## bismuth bromide [R-3]
r²SCAN+D4, averaged at 300 K results
mean hole mass: 4.13 mₑ

## KLaCdO3 [R3m]
r²SCAN, averaged at 300 K results
mean hole mass: 2.30 mₑ

## NaAg3O2 [Ibam]
a calculation of effective masses (r²SCAN on HSE06's structure, without spin-orbit coupling) results
mean hole mass: 1.15 mₑ
density-of-states mass of the electrons: 1.08 mₑ
electron mass in the lightest direction: 0.83 mₑ
electron mass in the heaviest direction: 1.21 mₑ
electrons' distance to the next band at their edge: 1.24 eV
density-of-states mass of the holes: 1.56 mₑ

## I2Se2Sn3 [R-3m]
r²SCAN, averaged at 300 K results
mean hole mass: 0.16 mₑ

## PtSSn [P213]
r²SCAN+rVV10, averaged at 300 K results
mean hole mass: 0.38 mₑ

## Cd2SiS4 [I-4]
r²SCAN, averaged at 300 K results
mean hole mass: 1.15 mₑ

## Cd5Cl2Te4 [C2]
r²SCAN+rVV10, averaged at 300 K results
mean hole mass: 0.77 mₑ

## Ge2I2Te [P-3m1]
r²SCAN+rVV10, averaged at 300 K results
mean hole mass: 0.38 mₑ

## vanadium pentoxide [P4/nmm]
r²SCAN+rVV10, averaged at 300 K results
mean hole mass: 2.17 mₑ

## rhenium sulfide selenide [F-43m]
r²SCAN+rVV10, averaged at 300 K results
mean hole mass: 0.61 mₑ

## Mn2SeS [Pmmn]
r²SCAN, averaged at 300 K results
mean hole mass: 0.43 mₑ

## BiCoTh [F-43m]
r²SCAN+rVV10, averaged at 300 K results
mean hole mass: 1.29 mₑ

## vanadium(II) bromide [P-3m1]
r²SCAN+U+rVV10, averaged at 300 K results
mean hole mass: 5.30 mₑ

## rubidium calcium niobate [P4/mmm]
r²SCAN, averaged at 300 K results
mean hole mass: 3.48 mₑ

## GaTeCl [Pnnm]
r²SCAN+D4, averaged at 300 K results
mean hole mass: 0.48 mₑ

## thorium(IV) nitride [R-3m]
a calculation of effective masses (r²SCAN on HSE06's structure, without spin-orbit coupling) results
mean hole mass: 1.07 mₑ
density-of-states mass of the electrons: 3.17 mₑ
electron mass in the lightest direction: 0.83 mₑ
electron mass in the heaviest direction: 1.05 mₑ
electrons' distance to the next band at their edge: 1.19 eV
density-of-states mass of the holes in r2SCAN: 3.54 mₑ

## HgS4W2 [P-6m2]
r²SCAN+rVV10, averaged at 300 K results
mean hole mass: 0.73 mₑ

## barium antimonate [P-31m]
a calculation of effective masses (r²SCAN on HSE06's structure, without spin-orbit coupling) results
mean hole mass: 4.42 mₑ
density-of-states mass of the electrons: 0.45 mₑ
electron mass in the lightest direction: 0.40 mₑ
electron mass in the heaviest direction: 0.60 mₑ
electrons' distance to the next band at their edge: 2.91 eV
density-of-states mass of the holes: 14.67 mₑ

## α-tin monosulfide
r²SCAN, averaged at 300 K results
mean hole mass: 0.36 mₑ
lab value: hole mass 0.95 m_e (orthorhombic, density-of-states)

## cubic antiperovskite ClK3O
a calculation of effective masses (r²SCAN on HSE06's structure, without spin-orbit coupling) results
mean hole mass: 1.87 mₑ
density-of-states mass of the electrons: 0.45 mₑ
electron mass in the lightest direction: 0.45 mₑ
electron mass in the heaviest direction: 0.45 mₑ
electrons' distance to the next band at their edge: 1.92 eV
density-of-states mass of the holes: 5.95 mₑ

## AuInSnTe4 [I-4]
r²SCAN+rVV10, averaged at 300 K results
mean hole mass: 0.38 mₑ

## Sr2LuSbO6 [P21/c]
a calculation of effective masses (r²SCAN on HSE06's structure, without spin-orbit coupling) results
mean hole mass: 2.41 mₑ
density-of-states mass of the electrons: 0.40 mₑ
electron mass in the lightest direction: 0.40 mₑ
electron mass in the heaviest direction: 0.42 mₑ
electrons' distance to the next band at their edge: 0.46 eV
density-of-states mass of the holes: 3.14 mₑ

## GaO5ScZn2 [R3m]
a calculation of effective masses (r²SCAN on HSE06's structure, without spin-orbit coupling) results
mean hole mass: 2.47 mₑ
density-of-states mass of the electrons: 0.34 mₑ
electron mass in the lightest direction: 0.33 mₑ
electron mass in the heaviest direction: 0.40 mₑ
electrons' distance to the next band at their edge: 2.27 eV
density-of-states mass of the holes: 5.01 mₑ

## AsLiSr [P63/mmc]
r²SCAN+rVV10, averaged at 300 K results
mean hole mass: 0.506 mₑ

## magnesium germanium nitride [I-42d]
r²SCAN, averaged at 300 K results
mean hole mass: 1.15 mₑ

## defect chalcopyrite zinc indium telluride
r²SCAN+rVV10, averaged at 300 K results
mean hole mass: 0.50 mₑ

## Ba2SrAsN [Cmcm]
a calculation of effective masses (r²SCAN on HSE06's structure, without spin-orbit coupling) results
mean hole mass: 0.35 mₑ
density-of-states mass of the electrons: 0.50 mₑ
electron mass in the lightest direction: 0.19 mₑ
electron mass in the heaviest direction: 0.92 mₑ
electrons' distance to the next band at their edge: 0.17 eV
density-of-states mass of the holes: 0.37 mₑ

## CrLiS4Ti [P2/m]
r²SCAN+rVV10, averaged at 300 K results
mean hole mass: 0.56 mₑ

## GaGeP3Zn [Cm]
a calculation of effective masses (r²SCAN on HSE06's structure, without spin-orbit coupling) results
mean hole mass: 0.33 mₑ
density-of-states mass of the electrons: 0.42 mₑ
electron mass in the lightest direction: 0.13 mₑ
electron mass in the heaviest direction: 0.44 mₑ
electrons' distance to the next band at their edge: 1.07 eV
density-of-states mass of the holes: 0.78 mₑ

## FeSbO4 [Cmmm]
r²SCAN, averaged at 300 K results
mean hole mass: 2.092 mₑ

## O2Sb2Sr5 [Pbam]
r²SCAN+rVV10, averaged at 300 K results
mean hole mass: 0.35 mₑ

## Cu2S2SeSi [Imm2]
r²SCAN, averaged at 300 K results
mean hole mass: 0.85 mₑ